Ni₃Si₂Ge₂ (Cm)
functional: r2SCAN
mean density of states in a window of roughly ±0.4 eV centred on E_F: 0.323 states/eV per atom
ΔH_mix relative to Ni₃Si₄ (R3̄m) and Ni₃Ge₄ (R3̄m): 23.45 meV per atom

Y₂CuAs₂ (P6₃/mmc), Lu at the Y position, 1 out of 12
functional: PBEsol
mean density of states in a window of roughly ±0.4 eV centred on E_F: 0.309 states/eV per atom

Cd₂SPo (I4̄2d)
functional: r2SCAN
heat of formation: -0.55 eV atom⁻¹

TiS (P-6m2), Cl substituting for S, 1 in 27
functional: PET-OMAD-S (machine-learned potential)
substitutional energy: 1.42 eV

Mg₃Pb₅S₈ (Amm2), Ga at the Mg position (site 1 of 2), 1 out of 6
functional: LAK
theoretical largest spacing between adjacent energy levels near the Fermi level: 1.014 eV
theoretical energy of the lowest unoccupied state relative to the highest occupied state: 0.000 eV

(110)-oriented Pd₂AuBi surface (Fm3̄m), 7.0 Å thick film
functional: r2SCAN
mean density of states in a window of roughly ±0.2 eV centred on E_F: 0.398 states/eV per atom

Mn₄Co₈PbSb₃ (Pm3̄m)
functional: r2SCAN
heat of formation: -0.12 eV atom⁻¹

(100)-oriented NbNiAs surface (Pnma), 12.5 Å thick film
functional: r2SCAN
average nearest-neighbor distance: 2.433 Å
z_max − z_min of the slab's atomic positions: 12.33 Å
shortest interatomic distance: 2.237 Å

Ti₃Ni₅ (P4/mmm)
functional: SevenNet-l3i5 (machine-learned potential)
heat of formation: -0.48 eV atom⁻¹

Sn3GeSi6 (Cm), Ga substituting for Sn (site 1 of 3), 1 in 9
functional: r2SCAN
theoretical largest spacing between adjacent energy levels near the Fermi level: 0.230 eV
theoretical energy of the lowest unoccupied state relative to the highest occupied state: 0.000 eV

Cu8In6Sn6Bi3Sb (Pm)
functional: HSE06
remark: doubtful: it includes the strain energy of another functional's geometry
heat of formation: 0.03 eV atom⁻¹

Ti₃IrRhIn₃ (P6̄), neutral Rh-on-In antisite, 24-atom supercell
functional: LDA
mean density of states in a window of roughly ±0.4 eV centred on E_F: 0.713 states/eV per atom

(110)-oriented Au₃Sn₂Bi₂ surface (C2/m), 4.0 Å thick film
functional: r2SCAN+SOC
electron work function: 4.28 eV

BaSrCaRuO₆ (F4̄3m)
functional: r2SCAN
remark: not the ground state
cell volume per atom: 14.2 A^3/atom

CdSn₄Se₅ (I4/m)
functional: HSE06
remark: doubtful: the cell's symmetry or starting geometry may have kept it from a lower structure
theoretical E_g: 0.34 eV

B₂NP (Pmc2₁), Te at the P position, 1 out of 16
functional: LDA
remark: doubtful: it includes the strain energy of another functional's geometry
substitutional energy: 5.80 eV